First-principles data

1. CuPtMg$_4$ [I422, No. 97], (100) face, slab thickness = 6.4 Å: HSE12s theoretical band-gap energy 0.0 eV
2. Mn4GeS8 [F-43m]: DFT-HSE06 theoretical band-gap energy 0.0 eV
3. CaPtAl2 [R3m], (11-20) surface, 6.5 Å film: DFT (LDA) theoretical band-gap energy 0.0 eV
4. AlZnCoRh [F$\bar{4}$3m, No. 216], (110) face, slab thickness = 10.3 Å: DFT (LDA) theoretical band-gap energy 0.0 eV
5. Ga$_4$Au$_2$Sc$_3$ [C2/m, No. 12], (001) face, slab thickness = 7.3 Å: DFT-HSE06 theoretical band-gap energy 0.0 eV
6. ZnAs2 [P43212], (001) surface, 19.3 Å film: HSEsol theoretical band-gap energy 1.7 eV [lab value: bulk ZnAs2 (P21/c): band gap = 0.9 eV (298 K)]
7. Y$_2$NO [R$\bar{3}$m, No. 166], (11$\bar{2}$0) face, slab thickness = 10.2 Å: DFT-r2SCAN theoretical band-gap energy 0.0 eV
8. Ni$_2$Si [Fm$\bar{3}$m, No. 225], (111) face, slab thickness = 12.1 Å: DFT-HSE06 theoretical band-gap energy 0.0 eV [lab value: bulk Ni2Si (Pnma): band gap = 0 eV (metallic, no gap)]
9. Ba6MoWO12 [R-3]: DFT-r2SCAN theoretical band-gap energy 2.9 eV
10. Zn$_2$AgBa [R$\bar{3}$m, No. 166], (11$\bar{2}$0) face, slab thickness = 4.5 Å: DFT-HSE06 theoretical band-gap energy 0.0 eV
11. Bi2OSF2 [Pmc21], (110) surface, 6.9 Å film: DFT-r2SCAN theoretical band-gap energy 3.1 eV
12. LaRhAsF [P4/nmm], (101) surface, 10.9 Å film: AM05 theoretical band-gap energy 0.0 eV
13. ordered Hf$_{0.25}$Ti$_{0.75}$As$_{0.5}$P$_{0.5}$ [P3m1, No. 156], (11$\bar{2}$0) face, slab thickness = 3.6 Å: DFT-r2SCAN theoretical band-gap energy 0.0 eV
14. ScSCl [Pmmn]: HSE06+D3 theoretical band-gap energy 3.2 eV
15. SrAs [P$\bar{6}$m2, No. 187], (11$\bar{2}$0) face, slab thickness = 9.6 Å: DFT-PBEsol theoretical band-gap energy 0.0 eV
16. ZnIr$_3$Ru$_2$ [P4/mmm, No. 123], (110) face, slab thickness = 3.8 Å: HSEsol theoretical band-gap energy 0.0 eV